{"formula": "trigonal hafnium disulfide", "sg": "#164", "case": "1T, tension along [0001], other stresses relaxed", "xc": "r2SCAN+rVV10", "shortest Hf-S distance (among the unstrained crystal's neighbours, at the highest stress) [Å]": 2.54, "longest Hf-S distance (among the unstrained crystal's neighbours, at the highest stress) [Å]": 2.54}